Crystal  Symmetry  Case  Theory  Remark  Result
Mn₃Sn  -  (101̄0) thin film, thickness t ≈ 9 Å  HSE06 hybrid DFT  -  theoretical band gap 0.00 eV
Pt₃Ag  P6̄m2, No. 187  neutral N interstitial, in the platinum-rich limit, using a cell of 36 atoms  r2SCAN meta-GGA  -  defect formation energy 2.90 eV
Ni₆In₂BiSb  P6̄m2, No. 187  neutral In vacancy, 30-atom host supercell, chemical potentials taken from the elemental phases  r²SCAN+SOC  doubtful  defect formation energy 2.82 eV
HfTiAsP  P3̄m1, No. 164  substitutional Pb impurity at the As site, 1 of 8 replaced  PET-OMat-S (machine-learned potential)  -  substitution energy 2.40 eV
Li4SSe  P4/mmm  (101) surface, 16.7 Å film  HSE06 hybrid DFT  -  electron affinity 1.03 eV
SrMg₈Zn₄  C2/m, No. 12  neutral Mg vacancy (12-fold site), 26-atom host supercell, chemical potentials taken from the elemental phases  r²SCAN+D3(BJ)  -  defect formation energy 1.17 eV
ZnPS₃  -  substitutional Ag impurity at the Zn site in a sheet, 1 of 6 replaced  r2SCAN meta-GGA  -  work function 6.19 eV
TeSe₂  C2, No. 5  -  HSE06+D3  -  mean spacing of the layers 4.008 Å
ScMo₂Al₄  I4/mmm, No. 139  -  r2SCAN meta-GGA  -  density of states within about 0.2 eV of the Fermi level 0.458 states/eV per atom
InAu₂Sb  P4/mmm, No. 123  (110) slab, film 8.4 angstroms in thickness  r2SCAN meta-GGA  -  mean distance to the nearest neighbour 2.798 Å; distance between the film's outermost nuclei 5.818 Å; shortest distance between two atoms 2.720 Å
Ga2SSeTe  Cc  (010) surface, 10.3 Å film  HSE06 hybrid DFT  -  electron affinity 4.07 eV
ordered Ga₀.₂Al₀.₈N  I4/m, No. 87  (110) slab, film 9.1 angstroms in thickness  HSE06 hybrid DFT  -  mean distance to the nearest neighbour 1.893 Å; distance between the film's outermost nuclei 9.047 Å; shortest distance between two atoms 1.845 Å
NbAuAl  P6̄m2, No. 187  substitutional Zn impurity at the Al site, 1 of 12 replaced  HSE06 hybrid DFT  doubtful: it includes the strain energy of another functional's geometry  substitution energy 0.59 eV
RbGeF₂Cl  P2₁/m, No. 11  (010) slab, film 9.0 angstroms in thickness  HSE06 hybrid DFT  -  surface energy 0.12 J/m²
Ga-III  I4/mmm, No. 139  (001) slab, film 11.2 angstroms in thickness  HSE12s  doubtful  density of states within about 0.2 eV of the Fermi level 0.345 states/eV per atom
YPd₃Au₄  Immm, No. 71  (010) slab, film 10.3 angstroms in thickness  GAM  -  work function 4.23 eV